r2SCAN+rVV10 gives the reaction O-SiH2(NMe2)* + NH3 → O-SiH2(NH2)* + HNMe2 (co-reactant's ligand exchange; following O-H* + SiH2(NMe2)2 → O-SiH2(NMe2)* + HNMe2; the grafted Si is bonded to one O of the surface) on (101) surface of α-cristobalite SiO2 with 4.9 Q³ silanols per nm² (periodic cell with a 1.63 nm² cross section) (remark: not checked against measurements) an energy change on reactant adsorption (adsorbed minus separated) of -0.65 eV, an E_rxn (non-interacting reactants to non-interacting products) of 0.12 eV, an overall reaction energy at the most favourable site found (isolated reactants → isolated products) of 0.01 eV, a reaction energy from isolated reactants to adsorbed products (before desorption) of -0.35 eV and a ΔE_des (gaseous product) of 0.46 eV.
RPBE//r2SCAN+rVV10 predicts that the reaction Si-H* + SiH2(NMe2)2 → Si-SiH2(NMe2)* + HNMe2 (ligand exchange on a hydrogen-ended surface) on Si(100)-(2×1), with one H on each dimer atom (1.18 nm² cell) (remark: not checked against measurements) has an energy change on reactant adsorption (adsorbed minus separated) of 0.49 eV and an E_rxn (non-interacting reactants to non-interacting products) of 0.41 eV.
HSE06-D3(BJ)//r2SCAN+rVV10 with a CCSD(T) cluster correction predicts that the reaction N-SiH2(NEt2)* + NH2 → N-SiH(NH2)(NEt2)* + H (ligand's substitution by a radical; following N-H* + SiH2(NEt2)2 → N-SiH2(NEt2)* + HNEt2; the grafted Si is bonded to one NH of the surface) on β-Si3N4(0001) with 6.0 NH2 and 6.0 NH per nm² (1.50 nm² cell) (remark: not checked against measurements; an electron probably moves on adsorption; the surface has already gained unpaired spins) has an energy of adsorption before reaction, with negative values for bound states of -0.39 eV.
HSE06-D3(BJ)//r2SCAN+rVV10 gives the etch step (*Ge)2GeF2 + H2O(g) → (*Ge)GeF2(OH) + *GeH (H2O breaking the Ge-Ge back bond; once the site has reacted with 1 F2) on Ge(100)-(2×1), with one F on each dimer atom (1.28 nm² cell) (remark: not checked against measurements) an energy change on adsorption of the intact reactant (negative if bound) of -0.67 eV, a reaction energy ΔE_r (product relative to isolated reactants) of 0.21 eV and a reaction energy E_rxn of product formation at the best site located, referenced to infinitely separated reactants of 0.15 eV.